Computed values

ordered Mg0.25Zn0.75Se0.5Te0.5 in Pm by PBEsol (remark: doubtful) → hole effective mass (harmonic mean over directions) 0.505 m0
Ga5P3As2 in R3m by LDA → hole effective mass (harmonic mean over directions) 0.116 m0
Ta3VO10 in Pm by r²SCAN → hole effective mass (harmonic mean over directions) 2.949 m0
ZrSn3C4 in P-43m, +1% uniaxial strain along [001] by LDA (remark: doubtful) → hole effective mass (harmonic mean over directions) 0.705 m0
SiO2 in P6422 by AM05 (remark: doubtful) → hole effective mass (harmonic mean over directions) 3.008 m0
ordered Cd0.25Hg0.25Zn0.5S in Cm by PBE → hole effective mass (harmonic mean over directions) 0.305 m0, VRH shear modulus G 22.18 GPa, VRH Young's modulus 59.04 GPa, ν_VRH 0.331, vL (polycrystal) 4.142 km/s
ordered Sn0.25Ge0.25Si0.5O2 in Immm, +2% uniaxial strain along [100], other dimensions held by PBEsol → hole effective mass (harmonic mean over directions) 1.318 m0, elastic strain energy 5.760 meV atom⁻¹, uniaxial tensile stress (negative in compression) 10.27 GPa
ordered BaZr0.5Ti0.5O3 in Pmm2 by LAK (remark: doubtful) → hole effective mass (harmonic mean over directions) 1.368 m0
MoTe4Br in P-1, at 1 GPa by LDA (remark: doubtful) → hole effective mass (harmonic mean over directions) 0.750 m0
Ge5Si9 in R3m by GFN1-xTB (tight binding) → hole effective mass (harmonic mean over directions) 0.218 m0
Sc2CaS4 in Fd-3m by PBE (remark: doubtful) → hole effective mass (harmonic mean over directions) 0.946 m0
ordered Sn0.5Ge0.5S0.25Se0.5Te0.25 in Pm by rev-vdW-DF2 → hole effective mass (harmonic mean over directions) 0.712 m0